compound, space group, system, method, remark, result
rubidium chromium telluride Rb3CrTe4, I-43m, -1% biaxial strain in the (001) plane, SOGGA, -, volume 38.2 Å³ per atom
MnFe3PtPd, Pmm2, -, PET-OMat-S (machine-learned potential), doubtful: the cell is unstable against strain in DFT, shear modulus (Hill average) 90.40 GPa; Young's modulus (Hill average) 242.4 GPa; Poisson's ratio (Hill average) 0.341; longitudinal speed of sound in a polycrystal 5.730 km/s; transverse speed of sound in a polycrystal 2.816 km/s; elastic Debye temperature 403.3 K